1. reaction Ir(cod)* + O* → Ir* + cyclo[CH(O)CH2CH2CHCHCH2CH2CH]* on Ir(211), cod: 1,5-cyclooctadiene: optB88-vdW//rev-vdW-DF2 (remark: the same calculation in rev-vdW-DF2 missed its lab check; a much lower path may exist; only an estimate, as no saddle converged; further bonds break past the saddle) activation barrier with respect to the separately adsorbed reactants 3.53 eV
2. Mo(110), with half a layer of O in threefold hollows (2×1), etch step *Mo + *OH + HCl(g) → *Mo-Cl + H2O(g) (HCl turning OH into H2O; once the site has reacted with 1 HCl), 1.12 nm² cell: r²SCAN+rVV10 (remark: not checked against measurements; a better way to the gas may need less) overall activation energy with desorption included, taken as the largest climb from any state to a later one 0.83 eV
3. aqueous cleavage of the Sn-O bond of Sn(OH)3-OIn(OH)2(H2O) (a cluster model of an oxide of In, Ga, Zn or Sn, such as IGZO or ITO) by acid hydrolysis with H3O⁺, 3 further explicit waters, etchant at 1 mol/L: ωB97M-V/SMD//B3LYP-D4 (remark: this method missed its lab check; includes the metal's uptake of water; the metal may hold too few waters; forms with a further bridge, which can be much lower, were left out) electronic energy of the reactant complex relative to the isolated reactants -196.0 kJ mol⁻¹, electronic energy of the post-reactive complex measured from the reactants at infinite separation -160.7 kJ mol⁻¹
4. gaseous InH2(NMe2), name: (dimethylamido)dihydridoindium: ωB97M-V without VV10//ωB97X-D3(BJ) magnitude of the dipole moment 0.07 D
5. HfO2:Sr (6.25 cat%) in the monoclinic P21/c phase with compensating V_O on 3.12% of sites, epitaxial constraint: polar phase (111), biaxial strain +2%, orientation of lowest energy for this phase, 1 SQS, Hf30Sr2O62: DFT (LDA) (remark: not checked against measurements) shortest pseudocubic lattice parameter 4.935 Å, intermediate edge length of the pseudocubic cell 5.092 Å, largest pseudocubic lattice parameter 5.262 Å
6. an O vacancy near the interface of amorphous Al2O3 on amorphous InGaZn4O7, 0.7 Å into the amorphous Al2O3 from interface 1, total charge +2, reaction: H in the O vacancy + H on a nearby anion → the vacancy + H2: DFT-r2SCAN (remark: one path at one site in one model; not checked against measurements) reverse activation energy 0.64 eV
7. Mo(NH3)(CO)2* decomposition to Mo(NH2)(CO)2* + H* over Mo/N-terminated β-Mo2N(001): harmonic transition-state theory on rev-vdW-DF2 (remark: this method missed its lab check on barriers; the surface itself rearranges) 200 °C forward rate constant, log10(k/s⁻¹) 1.1, 300 °C forward rate constant, log10(k/s⁻¹) 2.8, 400 °C forward rate constant, log10(k/s⁻¹) 4.1, log10(k_rev/s⁻¹) at 300 °C, per site at unit coverages -2.7
8. *H2O + *I → *HI + *OH on W(110): optB88-vdW//rev-vdW-DF2 (remark: not checked against measurements) ΔE_rxn (species adsorbed separately) 1.07 eV
9. GaN in P63mc, Ga-site Ca at the (11-20) prism-plane stacking fault, R = 1/2[1-101], q = -1: HSE06 on r²SCAN geometries (remark: not checked against measurements) ΔE_seg (site adjacent to the fault plane, nearest position, negative = segregation favored) -0.446 eV
10. amorphous In-Ga-Zn oxide (In:Ga:Zn = 2:3:1), O atom (neighbours Ga at 1.91 Å (which has 3 O), Zn at 1.99 Å (4 O), In at 2.09 Å (5 O), Zn at 2.10 Å (5 O); 2.51 Å from the defect) at an O vacancy (charge +1; the missing O was bonded to 1 In and 2 Ga; nearest metals Ga at 1.8 Å, Ga at 2.0 Å, In at 2.3 Å, Ga at 3.4 Å and Zn at 3.6 Å): LAK on r²SCAN geometries (remark: a learned potential made the glass; this form is never the stable one in HSE06) s-projected atomic spin population (PAW sphere) 0.009 electrons, p-projected spin density integrated over the atomic PAW sphere 0.068 electrons
11. amorphous In-Ga-Zn-O (In:Ga:Zn = 5:1:3), O atom (bonded to 2 In and 2 Zn; 3.45 Å from the defect) at interstitial H (charge -1; as H on metal; nearest metals Zn at 1.7 Å, In at 1.8 Å, Zn at 2.6 Å, Zn at 3.1 Å and Ga at 3.2 Å): DFT-r2SCAN (remark: such values missed their lab check; a learned potential made the glass; usually not the lowest form at this charge) ¹⁷O quadrupole coupling C_Q (eQV_zz/h) 3.19 MHz, quadrupolar asymmetry 0.36
12. van der Waals stack of 4 WS2 layers ordered AbA, BcB, CaC, AbA from the bottom up, registry given bottom first, anions in caps, symmetric dual-gate FET doping, electronic T = 300 K, frozen ions: rev-vdW-DF2 with spin-orbit coupling (remark: not checked against measurements; rough if the carriers fill a light pocket) EF − EV at p = 3×10¹³ cm⁻² -93 meV, EF − EV at p = 1×10¹³ cm⁻² -23 meV, EF − EV at p = 0.3×10¹³ cm⁻² 20 meV, EF − E_CBM at an electron doping of 0.3×10¹³ cm⁻² -50 meV, EF − E_CBM at an electron doping of 1×10¹³ cm⁻² -14 meV, EF − E_CBM at an electron doping of 3×10¹³ cm⁻² 29 meV
13. reaction Co(CO)3(NO)(g) → Co(s) + CO2(g) + 2 CO(g) + 1/2 N2(g): rev-vdW-DF2 (remark: this method missed its lab check, putting depositions too far uphill) reaction energy without zero-point or thermal corrections -0.27 eV, ΔG_rxn (200 °C, each gas at 1 bar) -1.93 eV, ΔG_rxn (300 °C, each gas at 1 bar) -2.24 eV, ΔG_rxn (400 °C, each gas at 1 bar) -2.56 eV
14. HfO2:Mg (3.12 cat%) in the monoclinic P21/c phase with compensating V_O on 1.56% of sites, epitaxial constraint: polar phase (001), biaxial strain 0%, orientation of lowest energy for this phase, 1 SQS, Hf31MgO63: DFT-PBEsol (remark: not checked against measurements) average low-frequency dielectric constant at constant strain 17.9, clamped out-of-plane static dielectric constant with the long axis normal to the film and the 2-fold axis in-plane 15.2, direction-averaged optical permittivity 4.90, lowest eigenvalue of the clamped static dielectric tensor 14.8, second-largest principal static permittivity at constant strain 19.2, maximum principal value of the clamped static dielectric tensor (constant strain) 19.7
15. pristine Ru(0001), reaction HfCpCl3 → C5H4Cl3Hf* + H* (by C-H scission; HfCpCl3 = trichloro(cyclopentadienyl)hafnium), surface cell area 1.01 nm², p = 10 Pa: transition-state theory on optB88-vdW//r²SCAN+rVV10 (remark: r2SCAN+rVV10 missed its lab check on sticking probabilities) log10 of the rate constant of the reverse reaction in s⁻¹ at 250 °C 7.2, log10 of the probability of reaction per gas-surface collision at 250 °C 0.0
16. OH-terminated amorphous SiO2 (4.1 OH nm⁻²), reaction O-[C4H12NSi]* + Hf(OtBu)4 → O-Hf(OtBu)3* + [C4H12NSi]OtBu (Hf(OtBu)4 = tetrakis(tert-butoxo)hafnium) at a full inhibitor layer of bis(dimethylamino)dimethylsilane (bound by SiMe2(NMe2)2 + H* → SiC4H12N* + C2H7N; 2.1 per nm²), surface cell area 1.45 nm², p = 10 Pa: transition-state theory on rev-vdW-DF2//r²SCAN+rVV10 (remark: not checked against measurements; crowded by its periodic images; one patch of a glass that a learned potential made; the slab has a lower form; with estimated vibrations) log10 of the net turnover frequency in s⁻¹ at 150 °C, neglecting competing reactions -35.4, log10 of the net turnover frequency in s⁻¹ at 250 °C, neglecting competing reactions -29.8, log10 of the net turnover frequency in s⁻¹ at 350 °C, neglecting competing reactions -26.0
17. dimerized Si(100)-(2×1) slab bearing one OH per dimer along one side of the row and one H per dimer along the other, reaction O-H* + SiMe3(NMe2) → O-SiMe3* + HNMe2 (SiMe3(NMe2) = (dimethylamino)trimethylsilane), surface cell area 1.18 nm², p = 10 Pa: transition-state theory on ωB97M-V//r²SCAN+rVV10 (remark: r2SCAN+rVV10 missed its lab check on sticking probabilities) Arrhenius activation energy of the reaction from the adsorbed state at 250 °C 0.57 eV, log10 k_fwd (k_fwd in s⁻¹, adsorbed reactant) at 250 °C 5.9, log10 of the rate constant of the reverse reaction in s⁻¹ at 250 °C -0.7, log10 of the probability of reaction per gas-surface collision at 250 °C -5.3
18. Al3Sc in Pm-3m, one I atom captured by the Sc monovacancy, I coordinated by 3 Sc and 9 Al, one Al displaced from its lattice site onto the Sc sublattice: DFT-r2SCAN lowest of the three local vibrational mode energies of I (host atoms fixed) 11 meV, intermediate ħω of the three localized I modes in a rigid host lattice 13 meV, highest vibrational mode energy ħω of I (host atoms fixed) 15 meV
19. amorphous ternary oxide containing indium and gallium in a mole ratio of 1 to 5, O atom (bonded to 3 Ga; 2.71 Å from the defect) at an O vacancy holding one H (charge -1; as H on metal; the missing O was bonded to 3 Ga; nearest metals Ga at 1.8 Å, Ga at 1.9 Å, Ga at 2.2 Å, Ga at 3.3 Å and Ga at 3.9 Å): LAK on r²SCAN geometries (remark: such values missed their lab check; a learned potential made the glass; metals trap two of the electrons, and in HSE06 such forms are almost never as stable as charge +1) ¹⁷O quadrupole coupling C_Q (eQV_zz/h) 4.91 MHz
20. H(ads) on RhAl(110), Al/Rh-terminated: rev-vdW-DF2 (remark: this method missed its lab check) reaction energy of formation from gaseous H2 -0.49 eV
21. Σ3 (110) twist grain boundary in diamond-cubic C: DFT-PBEsol (remark: from thin grains and few k-points, so it can be tenths of an eV off) highest occupied eigenvalue relative to the bulk VBM -0.11 eV, lowest empty level relative to the bottom of the bulk conduction band -0.09 eV
22. one Pd atom on suspended single-layer h-BN with a 21.8° tilt GB made of 5-7 rings, B-B bonded, at the transition state for crossing the sheet: r²SCAN+rVV10 sheet distortion energy (E_dist) 7.01 eV
23. NH2/NH-terminated β-Si3N4(0001) with 6.0 NH2 nm⁻² and 6.0 NH nm⁻², Cl atom (bonded to Ge; Cl-Ge 2.19 Å; one of 2 alike) of intact adsorbed GeCl4, surface coverage 0.67 nm⁻²: r²SCAN ΔSCF on r²SCAN+rVV10 geometries (remark: its lab check passed, but had no case like this; a bond of the surface opens) chlorine 2p3/2 ionisation energy referred to the adsorbate-free surface's vacuum level after calibration against a single measured line 202.57 eV
24. hexagonal GeO2, As(i) center: DFT-r2SCAN nearest-neighbour As–O distance, charge state +5 1.73 Å, nearest-neighbour As–O distance, charge state +3 1.75 Å, nearest-neighbour As–O distance, charge state +1 1.79 Å, nearest-neighbour As–O distance, charge state -1 1.78 Å
25. gas-phase dissociative ionization e⁻ + ZrCl4(thf) → ZrCl3(thf)⁺ + Cl + 2 e⁻, thf: tetrahydrofuran: B2GP-PLYP-D3(BJ)//ωB97X-D3(BJ) (remark: not checked against measurements) thermochemical threshold at 0 K 10.47 eV
26. Pd_Ti in TiSi2(111) (C54 phase, Si-terminated, site depth 4.7 Å), a < b < c setting: rev-vdW-DF2 (remark: this method missed its lab check on pure metals; the clean surface is partly reconstructed) ΔE_sub (Pd from Pd(s), Ti to Ti(s)) 1.64 eV
27. clean (-111) face of HfO2 in the monoclinic phase, C atom (bonded to H, N and C; one of 2 alike) of intact adsorbed pyridine, surface coverage 0.76 nm⁻²: HSE06 ΔSCF on r²SCAN+rVV10 geometries (remark: not checked against measurements) core-level C 1s binding-energy shift (relative to C bonded to H, N and C in gaseous pyridine) 0.15 eV
28. O vacancy with added NH near the a-HfO2/a-In3GaZn2O8 interface, 0.5 Å into the a-In3GaZn2O8 from interface 1: HISS (remark: one site in one model; the passivant doesn't stay bonded at the defect; not checked against measurements) binding energy (positive if bound) relative to a free NH radical, charge +1 before and after 4.01 eV
29. hydroxylated m-ZrO2(-111) with 4.5 bridging OH/nm², bis(ethylcyclopentadienyl)ruthenium adsorbed on a full inhibitor layer of 3-hexyne (bound by hexyne + H* → C6H11*; 3.0 per nm²), less one molecule per cell,, 1.33 nm² of surface per supercell: HSE06-D3(BJ)//r²SCAN+rVV10 (remark: not checked against measurements; the reference layer relaxed to a lower form) molecular adsorption energy, E(surface + molecule) − E(surface) − E(molecule) -0.81 eV
30. amorphous Al2O3 between W(110) electrodes, Al atom (bonded to 4 O at 1.76 to 1.79 Å; 5.3 Å into the amorphous Al2O3 from the electrode's outer plane) in a stack: LAK ΔSCF on r²SCAN geometries (remark: atoms' shifts narrowly missed their lab check; one small model of the interface; the stack has a lower, rebuilt form; the oxide's binding energies are probably too high) Al 2p XPS peak position in binding energy (EF = 0, calibrated to one measured peak) 75.47 eV
31. otherwise Cl-covered Ge(001)-2×1, reaction SiH2Cl2(g) → SiHCl2* + H* (dissociative adsorption) at the two atoms of one dimer (bare Ge and bare Ge), 2.56 nm² cell: HSE06-D3(BJ)//r²SCAN+rVV10 (remark: r2SCAN+rVV10 missed its lab check on barriers) forward reaction barrier from the adsorbed state 0.86 eV, transition state energy with respect to the isolated reactants 0.01 eV, reverse activation energy 1.79 eV, overall reaction barrier, maximum energy rise from any state to a subsequent state 0.86 eV
32. near-interface Si dangling bond with three Si neighbours in HfO2/SiO2/Si(001), 0.6 Å into the Si from interface 4, the lower (001) face of Si against SiO2, total charge 0, reaction: Si• + H2 → Si-H + H: r²SCAN+rVV10 (remark: one path at one site in one model; the released atom ends up bonded, not free; an end point may not be fully relaxed; more than one step, with one saddle converged; the same calculation in HSE06 missed its lab check) forward reaction barrier 0.99 eV